Calculated properties

Ca₂PbS₆U (R3, no. 146) was studied in r²SCAN+rVV10, where its average partial charge on calcium by Bader partitioning equals 1.53 e, its average partial charge on lead by Bader partitioning equals 1.13 e, its average partial charge on uranium by Bader partitioning equals 2.20 e and its average partial charge on sulfur by Bader partitioning equals -1.07 e.

Within r2SCAN, MgNiSn (P4/nmm) is found to have an absolute value of the nuclear quadrupole coupling constant of nickel of 1.38 MHz, a highest nuclear quadrupole resonance frequency of nickel of 0.690 MHz, a V_zz at the Sn nucleus of -2.66 ×10²¹ V/m² and an EFG asymmetry parameter η at the Sn site of 0.00.